Computed values

| Compound | Symmetry | System | Functional | Remark | Result |
|---|---|---|---|---|---|
| zinc-blende GaAs | F-43m | vacancy of As next to a vacancy of Ga, in its lowest form at each charge | HSE06 | - | lowest principal value of the elastic dipole (positive if it expands the crystal) (charge -2, Fermi level at the valence band top) -18.3 eV; middle principal value of the elastic dipole (positive if it expands the crystal) (charge -2, Fermi level at the valence band top) -8.4 eV; highest principal value of the elastic dipole (positive if it expands the crystal) (charge -2, Fermi level at the valence band top) -6.7 eV |
| zincite (ZnO) | - | As(O) defect, most stable geometry for each charge state | HSE06 | not checked against measurements | lowest principal value of the elastic dipole (positive if it expands the crystal) (charge +1, Fermi level at the valence band top) 14.0 eV; middle principal value of the elastic dipole (positive if it expands the crystal) (charge +1, Fermi level at the valence band top) 15.8 eV; highest principal value of the elastic dipole (positive if it expands the crystal) (charge +1, Fermi level at the valence band top) 19.1 eV |
| m-ZrO2 | - | C(O) defect, most stable geometry for each charge state | HSE06 | the supercell may bias an open shell's anisotropy; not checked against measurements | lowest principal value of the elastic dipole (positive if it expands the crystal) (charge +3, Fermi level at the valence band top) -4.7 eV; middle principal value of the elastic dipole (positive if it expands the crystal) (charge +3, Fermi level at the valence band top) 2.2 eV; highest principal value of the elastic dipole (positive if it expands the crystal) (charge +3, Fermi level at the valence band top) 7.9 eV |
| ferroelectric orthorhombic HfO2 | - | Zr(Hf) defect, most stable geometry for each charge state | DD-r2SCAN | the supercell may bias an open shell's anisotropy; not checked against measurements | lowest principal value of the elastic dipole (positive if it expands the crystal) (charge -1, Fermi level at the valence band top) 2.4 eV; middle principal value of the elastic dipole (positive if it expands the crystal) (charge -1, Fermi level at the valence band top) 6.4 eV; highest principal value of the elastic dipole (positive if it expands the crystal) (charge -1, Fermi level at the valence band top) 8.7 eV |
| c-Si | - | Sn(Si)–N(i), most stable geometry for each charge state | DD-r2SCAN | - | lowest principal value of the elastic dipole (positive if it expands the crystal) (charge +1, Fermi level at the valence band top) -2.8 eV; middle principal value of the elastic dipole (positive if it expands the crystal) (charge +1, Fermi level at the valence band top) 13.3 eV; highest principal value of the elastic dipole (positive if it expands the crystal) (charge +1, Fermi level at the valence band top) 21.2 eV |
| alpha-Al2O3 | R-3c | interstitial F, in the lowest form on its migration path | HSE06 | a rival form or path lies close; not checked against measurements | lowest principal value of the elastic dipole (positive if it expands the crystal) (charge +1, Fermi level at the valence band top) 13.7 eV; middle principal value of the elastic dipole (positive if it expands the crystal) (charge +1, Fermi level at the valence band top) 21.4 eV; highest principal value of the elastic dipole (positive if it expands the crystal) (charge +1, Fermi level at the valence band top) 23.3 eV |
| bixbyite Y2O3 | - | V(O)–V(Y), most stable geometry for each charge state | DD-r2SCAN | a doubtful electronic state; not checked against measurements | lowest principal value of the elastic dipole (positive if it expands the crystal) (charge -3, Fermi level at the valence band top) 8.6 eV; middle principal value of the elastic dipole (positive if it expands the crystal) (charge -3, Fermi level at the valence band top) 9.5 eV; highest principal value of the elastic dipole (positive if it expands the crystal) (charge -3, Fermi level at the valence band top) 21.8 eV |
| HfSiO4 | I41/amd | vacancy of O next to interstitial H, in its lowest form at each charge | HSE06 | the supercell may bias an open shell's anisotropy; not checked against measurements | lowest principal value of the elastic dipole (positive if it expands the crystal) (charge -2, Fermi level at the valence band top) -2.1 eV; middle principal value of the elastic dipole (positive if it expands the crystal) (charge -2, Fermi level at the valence band top) 4.1 eV; highest principal value of the elastic dipole (positive if it expands the crystal) (charge -2, Fermi level at the valence band top) 11.0 eV |
| 4H-SiC | - | F(C)–P(C), most stable geometry for each charge state | DD-r2SCAN | not checked against measurements | lowest principal value of the elastic dipole (positive if it expands the crystal) (charge +1, Fermi level at the valence band top) 6.0 eV; middle principal value of the elastic dipole (positive if it expands the crystal) (charge +1, Fermi level at the valence band top) 26.9 eV; highest principal value of the elastic dipole (positive if it expands the crystal) (charge +1, Fermi level at the valence band top) 40.6 eV |
| beta-Si3N4 | P63/m | Cr on Si's site, in its lowest form at each charge | r²SCAN | the supercell may bias an open shell's anisotropy; not checked against measurements | lowest principal value of the elastic dipole (positive if it expands the crystal) (charge -2, Fermi level at the valence band top) 12.7 eV; middle principal value of the elastic dipole (positive if it expands the crystal) (charge -2, Fermi level at the valence band top) 20.7 eV; highest principal value of the elastic dipole (positive if it expands the crystal) (charge -2, Fermi level at the valence band top) 20.8 eV |
| zinc blende InP | - | H(i) defect, most stable geometry for each charge state | HSE06 | - | lowest principal value of the elastic dipole (positive if it expands the crystal) (charge -1, Fermi level at the valence band top) -0.8 eV; middle principal value of the elastic dipole (positive if it expands the crystal) (charge -1, Fermi level at the valence band top) 1.0 eV; highest principal value of the elastic dipole (positive if it expands the crystal) (charge -1, Fermi level at the valence band top) 1.0 eV |
| cubic BN | - | H(i)–H(i), most stable geometry for each charge state | DD-r2SCAN | not checked against measurements | lowest principal value of the elastic dipole (positive if it expands the crystal) (charge 0) 12.9 eV; middle principal value of the elastic dipole (positive if it expands the crystal) (charge 0) 12.9 eV; highest principal value of the elastic dipole (positive if it expands the crystal) (charge 0) 31.5 eV |
| B1 MgO | - | Li(Mg)–V(O), most stable geometry for each charge state | r²SCAN | not checked against measurements | lowest principal value of the elastic dipole (positive if it expands the crystal) (charge -1, Fermi level at the valence band top) 2.2 eV; middle principal value of the elastic dipole (positive if it expands the crystal) (charge -1, Fermi level at the valence band top) 2.5 eV; highest principal value of the elastic dipole (positive if it expands the crystal) (charge -1, Fermi level at the valence band top) 2.5 eV |
| beta-Ga2O3 | C2/m | C on O's site, in its lowest form at each charge | HSE06 | the supercell may bias an open shell's anisotropy; not checked against measurements | lowest principal value of the elastic dipole (positive if it expands the crystal) (charge -1, Fermi level at the valence band top) 3.2 eV; middle principal value of the elastic dipole (positive if it expands the crystal) (charge -1, Fermi level at the valence band top) 6.8 eV; highest principal value of the elastic dipole (positive if it expands the crystal) (charge -1, Fermi level at the valence band top) 10.5 eV |
| InGaZnO4 | P2/m | Fe(Ga) defect, cation-ordered cell, minimum-energy defect configuration for every charge state | r²SCAN | the supercell may bias an open shell's anisotropy; not checked against measurements | lowest principal value of the elastic dipole (positive if it expands the crystal) (charge 0) 1.0 eV; middle principal value of the elastic dipole (positive if it expands the crystal) (charge 0) 1.7 eV; highest principal value of the elastic dipole (positive if it expands the crystal) (charge 0) 1.9 eV |
| bixbyite In2O3 | Ia-3 | Sc on In's site, in its lowest form at each charge | HSEsol | not checked against measurements | lowest principal value of the elastic dipole (positive if it expands the crystal) (charge 0) -3.1 eV; middle principal value of the elastic dipole (positive if it expands the crystal) (charge 0) -2.9 eV; highest principal value of the elastic dipole (positive if it expands the crystal) (charge 0) -2.8 eV |
| wurtzite AlN | P63mc | Si(Al)–V(Al), most stable geometry for each charge state | r²SCAN | not checked against measurements | lowest principal value of the elastic dipole (positive if it expands the crystal) (charge -1, Fermi level at the valence band top) -6.3 eV; middle principal value of the elastic dipole (positive if it expands the crystal) (charge -1, Fermi level at the valence band top) 2.5 eV; highest principal value of the elastic dipole (positive if it expands the crystal) (charge -1, Fermi level at the valence band top) 7.4 eV |
| C | Fd-3m | Li(C) defect, most stable geometry for each charge state | DD-r2SCAN | the spin is unsure | lowest principal value of the elastic dipole (positive if it expands the crystal) (charge 0) 13.1 eV; middle principal value of the elastic dipole (positive if it expands the crystal) (charge 0) 18.5 eV; highest principal value of the elastic dipole (positive if it expands the crystal) (charge 0) 18.5 eV |
| CuAu-I ordered In0.5Ga0.5As | P-4m2 | As(In) defect, ordered alloy, lowest-energy configuration for each charge state | r²SCAN | not checked against measurements | lowest principal value of the elastic dipole (positive if it expands the crystal) (charge +1, Fermi level at the valence band top) -2.2 eV; middle principal value of the elastic dipole (positive if it expands the crystal) (charge +1, Fermi level at the valence band top) 0.4 eV; highest principal value of the elastic dipole (positive if it expands the crystal) (charge +1, Fermi level at the valence band top) 0.4 eV |
| zinc blende Si0.5Ge0.5 | - | V(Ge)–O(i), ordered alloy, lowest-energy configuration for each charge state | DD-r2SCAN | not checked against measurements | lowest principal value of the elastic dipole (positive if it expands the crystal) (charge 0) -15.7 eV; middle principal value of the elastic dipole (positive if it expands the crystal) (charge 0) -14.7 eV; highest principal value of the elastic dipole (positive if it expands the crystal) (charge 0) 3.8 eV |
| theta-CuAl2 | I4/mcm | Ag on Cu's site | PBEsol | not checked against measurements | lowest principal value of the elastic dipole (positive if it expands the crystal) 5.3 eV; middle principal value of the elastic dipole (positive if it expands the crystal) 5.3 eV; highest principal value of the elastic dipole (positive if it expands the crystal) 6.9 eV |
| HfZrO4 | Pc | Au on Hf's site, an ordered alloy, in its lowest form at each charge | DD-r2SCAN | not checked against measurements | lowest principal value of the elastic dipole (positive if it expands the crystal) (charge +1, Fermi level at the valence band top) -4.3 eV; middle principal value of the elastic dipole (positive if it expands the crystal) (charge +1, Fermi level at the valence band top) 3.9 eV; highest principal value of the elastic dipole (positive if it expands the crystal) (charge +1, Fermi level at the valence band top) 10.8 eV |
| wurtzite GaN | P63mc | Co(Ga) defect, most stable geometry for each charge state | HSE06 | not checked against measurements | lowest principal value of the elastic dipole (positive if it expands the crystal) (charge 0) -0.6 eV; middle principal value of the elastic dipole (positive if it expands the crystal) (charge 0) -0.4 eV; highest principal value of the elastic dipole (positive if it expands the crystal) (charge 0) 0.8 eV |
| Cu2O | Pn-3m | Mg on Cu's site, in its lowest form at each charge | r²SCAN | not checked against measurements | lowest principal value of the elastic dipole (positive if it expands the crystal) (charge +1, Fermi level at the valence band top) -11.1 eV; middle principal value of the elastic dipole (positive if it expands the crystal) (charge +1, Fermi level at the valence band top) -10.4 eV; highest principal value of the elastic dipole (positive if it expands the crystal) (charge +1, Fermi level at the valence band top) -9.1 eV |
| rhombohedral LaAlO3 | R-3c | vacancy of La, in its lowest form at each charge | DD-r2SCAN | rough, as the host's stress is far from linear; the supercell may bias an open shell's anisotropy; not checked against measurements | lowest principal value of the elastic dipole (positive if it expands the crystal) (charge -1, Fermi level at the valence band top) -1.9 eV; middle principal value of the elastic dipole (positive if it expands the crystal) (charge -1, Fermi level at the valence band top) 0.7 eV; highest principal value of the elastic dipole (positive if it expands the crystal) (charge -1, Fermi level at the valence band top) 3.6 eV |
| anatase TiO2 | I41/amd | Al on Ti's site next to N on O's site, in its lowest form at each charge | DD-r2SCAN | not checked against measurements | lowest principal value of the elastic dipole (positive if it expands the crystal) (charge +4, Fermi level at the valence band top) 14.3 eV; middle principal value of the elastic dipole (positive if it expands the crystal) (charge +4, Fermi level at the valence band top) 20.7 eV; highest principal value of the elastic dipole (positive if it expands the crystal) (charge +4, Fermi level at the valence band top) 24.5 eV |
| bixbyite Sc2O3 | - | Cu(i) defect, most stable configuration on the diffusion path | PBEsol | a rival form or path lies close; not checked against measurements | lowest principal value of the elastic dipole (positive if it expands the crystal) (charge +1, Fermi level at the valence band top) 6.5 eV; middle principal value of the elastic dipole (positive if it expands the crystal) (charge +1, Fermi level at the valence band top) 9.2 eV; highest principal value of the elastic dipole (positive if it expands the crystal) (charge +1, Fermi level at the valence band top) 9.2 eV |
| Si2N2O | Cmc21 | vacancy of O, in its lowest form at each charge | HSE06 | not checked against measurements | lowest principal value of the elastic dipole (positive if it expands the crystal) (charge +2, Fermi level at the valence band top) -3.0 eV; middle principal value of the elastic dipole (positive if it expands the crystal) (charge +2, Fermi level at the valence band top) 2.5 eV; highest principal value of the elastic dipole (positive if it expands the crystal) (charge +2, Fermi level at the valence band top) 7.6 eV |
| cassiterite (SnO2) | - | Si(Sn)–V(Sn), most stable configuration on the diffusion path | PBEsol | a rival form or path lies close; not checked against measurements | lowest principal value of the elastic dipole (positive if it expands the crystal) (charge -4, Fermi level at the valence band top) -5.6 eV; middle principal value of the elastic dipole (positive if it expands the crystal) (charge -4, Fermi level at the valence band top) -4.7 eV; highest principal value of the elastic dipole (positive if it expands the crystal) (charge -4, Fermi level at the valence band top) -3.8 eV |